DFT results

compound & case & method & remark & log10 of the ratio of the uptake rate on Ru(0001) to that on SiO$_{2}$ at 150 °C & log10 of the ratio of the uptake rate on Ru(0001) to that on SiO$_{2}$ at 250 °C & log10 of the ratio of the uptake rate on Ru(0001) to that on SiO$_{2}$ at 350 °C \\
\hline
bare Ru(0001) surface relative to amorphous SiO$_{2}$ with 4.1 OH nm⁻² & initial uptake of pentakis(dimethylamido)tantalum after the inhibitor aniline (100 Pa; a full layer wherever it stays), under 10 Pa of precursor & transition-state theory on optB88-vdW//r²SCAN+rVV10 (no better than guessing on published processes) & r2SCAN+rVV10 missed its lab check on sticking probabilities; first steps on ideal surfaces, not a film's selectivity; one patch of a glass that a learned potential made; the slab has a lower form; this approach missed its lab check on selectivity; uptake on Ru(0001) may be too high & -4.0 & -5.2 & -5.9 \\